{"compound": "Bi3Ga5O12", "space_group": "Ia-3d", "method": "r²SCAN", "crystallographic density D_x [g cm⁻³]": 7.88, "formation energy ΔE_cp relative to the most competing phases [meV/atom]": 25, "energy of cohesion [eV/atom]": 4.54}
{"compound": "potassium hexafluoroyttrate (K3YF6)", "space_group": "P21/c, monoclinic", "method": "r²SCAN", "crystallographic density D_x [g cm⁻³]": 2.88, "formation energy ΔE_cp relative to the most competing phases [meV/atom]": 22, "energy of cohesion [eV/atom]": 4.77}
{"compound": "Ir7Ru5", "space_group": "Cm, monoclinic", "method": "r²SCAN", "crystallographic density D_x [g cm⁻³]": 18.42, "formation energy ΔE_cp relative to the most competing phases [meV/atom]": 21, "energy of cohesion [eV/atom]": 6.78, "D(E_F) [per eV per atom]": 0.93}
{"compound": "Mo4ZrHf", "space_group": "F-43m, cubic", "method": "r²SCAN", "crystallographic density D_x [g cm⁻³]": 9.99, "formation energy ΔE_cp relative to the most competing phases [meV/atom]": 1, "energy of cohesion [eV/atom]": 5.91, "D(E_F) [per eV per atom]": 0.49}
{"compound": "SrPbLa8Si6O26", "space_group": "P3", "method": "r²SCAN", "crystallographic density D_x [g cm⁻³]": 5.57, "formation energy ΔE_cp relative to the most competing phases [meV/atom]": 0, "energy of cohesion [eV/atom]": 6.74}
{"compound": "thorium dicarbide (ThC2)", "space_group": "I4/mmm, tetragonal", "method": "r2SCAN+rVV10", "crystallographic density D_x [g cm⁻³]": 9.27, "formation energy ΔE_cp relative to the most competing phases [meV/atom]": 33, "energy of cohesion [eV/atom]": 7.63, "D(E_F) [per eV per atom]": 0.43, "observed": "ThC2 (monoclinic, C2/c): density = 8.96 g/cm³, cohesive energy = 7.35 eV per atom (atomization energy from thermochemical data at 298 K)"}
{"compound": "Y6OsO12", "space_group": "R-3", "method": "r²SCAN", "crystallographic density D_x [g cm⁻³]": 5.94, "formation energy ΔE_cp relative to the most competing phases [meV/atom]": -17, "energy of cohesion [eV/atom]": 6.85}
{"compound": "Bi5Ir2O12", "space_group": "C2/m", "method": "r²SCAN", "crystallographic density D_x [g cm⁻³]": 9.79, "energy of cohesion [eV/atom]": 4.27, "D(E_F) [per eV per atom]": 0.24}
{"compound": "double perovskite MnNiLu2O6", "method": "r2SCAN+U+rVV10", "crystallographic density D_x [g cm⁻³]": 8.91, "formation energy ΔE_cp relative to the most competing phases [meV/atom]": -22}
{"compound": "LiSnBr3", "space_group": "R3c", "method": "r2SCAN+rVV10", "crystallographic density D_x [g cm⁻³]": 4.22, "formation energy ΔE_cp relative to the most competing phases [meV/atom]": 25, "energy of cohesion [eV/atom]": 3.08}
{"compound": "SnRh3Mg3", "space_group": "R-3m, rhombohedral", "method": "r²SCAN", "crystallographic density D_x [g cm⁻³]": 6.97, "formation energy ΔE_cp relative to the most competing phases [meV/atom]": 7, "energy of cohesion [eV/atom]": 4.11, "D(E_F) [per eV per atom]": 0.15}
{"compound": "Ir3Zr2Si4", "space_group": "Cmce, orthorhombic", "method": "r²SCAN", "crystallographic density D_x [g cm⁻³]": 10.60, "formation energy ΔE_cp relative to the most competing phases [meV/atom]": 14, "energy of cohesion [eV/atom]": 6.70, "D(E_F) [per eV per atom]": 0.28}
{"compound": "GdFeO3-type lanthanum titanium trioxide", "method": "r2SCAN+U", "crystallographic density D_x [g cm⁻³]": 6.18, "formation energy ΔE_cp relative to the most competing phases [meV/atom]": -69}
{"compound": "Ru3LaB2", "space_group": "P6/mmm, hexagonal", "method": "DFT-LDA", "crystallographic density D_x [g cm⁻³]": 9.84, "formation energy ΔE_cp relative to the most competing phases [meV/atom]": 0, "D(E_F) [per eV per atom]": 0.60}
{"compound": "Ti8O13", "space_group": "P-1", "method": "r²SCAN", "crystallographic density D_x [g cm⁻³]": 4.36, "formation energy ΔE_cp relative to the most competing phases [meV/atom]": 16, "energy of cohesion [eV/atom]": 6.74}
{"compound": "In4SeS5", "space_group": "Pmmn, orthorhombic", "method": "r2SCAN+rVV10", "crystallographic density D_x [g cm⁻³]": 4.77, "formation energy ΔE_cp relative to the most competing phases [meV/atom]": 69, "energy of cohesion [eV/atom]": 3.55}
{"compound": "Y6B", "space_group": "R-3", "system": "no spin", "method": "r²SCAN", "crystallographic density D_x [g cm⁻³]": 4.19, "energy of cohesion [eV/atom]": 4.37, "D(E_F) [per eV per atom]": 1.702}
{"compound": "GaInCu2Te4", "space_group": "I-4, tetragonal", "method": "r2SCAN+rVV10", "crystallographic density D_x [g cm⁻³]": 6.02, "formation energy ΔE_cp relative to the most competing phases [meV/atom]": 4, "energy of cohesion [eV/atom]": 3.32}
{"compound": "copper diphosphide (CuP2)", "space_group": "P21/c, monoclinic", "system": "spin polarisation off", "method": "r²SCAN", "crystallographic density D_x [g cm⁻³]": 4.35, "energy of cohesion [eV/atom]": 3.72, "observed": "CuP2 (CuP2 type, P21/c): density = 4.2 g/cm³ (298 K)"}
{"compound": "Zn11Hf3", "space_group": "Cmmm, orthorhombic", "method": "r²SCAN", "crystallographic density D_x [g cm⁻³]": 9.48, "formation energy ΔE_cp relative to the most competing phases [meV/atom]": 37, "energy of cohesion [eV/atom]": 2.71, "D(E_F) [per eV per atom]": 0.44}
{"compound": "Zr8Sc2O19", "space_group": "P-4m2, tetragonal", "method": "r²SCAN", "crystallographic density D_x [g cm⁻³]": 5.66, "formation energy ΔE_cp relative to the most competing phases [meV/atom]": 77, "energy of cohesion [eV/atom]": 7.39}
{"compound": "Y3AsO6", "space_group": "R-3, rhombohedral", "method": "r²SCAN", "crystallographic density D_x [g cm⁻³]": 5.07, "formation energy ΔE_cp relative to the most competing phases [meV/atom]": 197, "energy of cohesion [eV/atom]": 6.30}
{"compound": "Bi2TeO6", "space_group": "Cmce", "method": "r2SCAN+rVV10", "crystallographic density D_x [g cm⁻³]": 8.94, "formation energy ΔE_cp relative to the most competing phases [meV/atom]": 10, "energy of cohesion [eV/atom]": 4.06}
{"compound": "Mn2MoP12", "space_group": "C2/c, monoclinic", "method": "r2SCAN+rVV10", "crystallographic density D_x [g cm⁻³]": 4.44, "formation energy ΔE_cp relative to the most competing phases [meV/atom]": 4, "energy of cohesion [eV/atom]": 4.08}